DFT results

With GFN1-xTB (tight binding), we obtain for TaTi4C5 (space group No. 166) a volume of 9 Å3/atom.

With DFT (PBE), we obtain for SrSc2NbO6 (space group No. 155) a volume of 13 Å3/atom.

With PET-OMAD-S (machine-learned potential), we obtain for WReO6 (space group No. 123) a volume of 13 Å3/atom.

With SevenNet-l3i5 (machine-learned potential), we obtain for Li2SrTaNbO7 (space group No. 63) a volume of 12 Å3/atom.

Calculations on GaAl3PAs3 (space group No. 160) (ε_biax = -1% in the (0001) plane) with PET-MAD-S 1.6 (machine-learned potential) yield a volume of 22 Å3/atom.

Calculations on Ge2Si (space group No. 119) with rev-vdW-DF2 yield a volume of 23 Å3/atom.

Calculations on Zr6CN3 (space group No. 146) (uniaxial strain ε = +1.5% along [0001]) with DFT-LDA yield a volume of 14 Å3/atom.

Calculations on Na4SrTe2F2 (space group No. 123) with PET-MAD-S 1.6+D3(BJ) (machine-learned potential) yield a volume of 30 Å3/atom.

With PET-OMat-S (machine-learned potential), we obtain for In2BSbAs2 (space group Imm2) a volume of 25 Å3/atom.

With DFT (PBEsol), we obtain for YSc2GaN4 (space group No. 139) (ε_biax = -3% in the (100) plane) a volume of 11 Å3/atom.

With DFT (PBEsol), we obtain for CoRuNi (space group No. 156) a volume of 12 Å3/atom.

Calculations on Mg2VGaO5 (space group Cc) with PBE+U yield a volume of 11 Å3/atom.